formula; space group; case; theory; remark; dipole moment per step-edge period μ_step (positive for a work function decrease) [D]
hexagonal Co; P6₃/mmc; [-12-10]-oriented step edge, as found on vicinal surfaces inclined toward (0001), on the (10-11) face, unreconstructed, terrace ending in a close pair of planes, one layer high, from the vicinal (20-23) surface with terraces 10.0 Å wide, second lowest-energy edge termination in PBEsol, whose least coordinated atom is Co with 7 neighbours; RPBE on rescaled PBEsol geometries; such dipoles came out smaller than the few measured ones; 0.102